First-principles data

According to r²SCAN with semicore states, a Zn atom (bonded to 4 O at 1.92 to 2.09 Å) in a-InGaZnO4 cooled at a rate of 3 × 10¹² K/s (pristine, quenched model 2) (remark: such values missed their lab check; a learned potential made the glass) has a nuclear quadrupole coupling constant C_Q of ⁶⁷Zn of 23.5 MHz.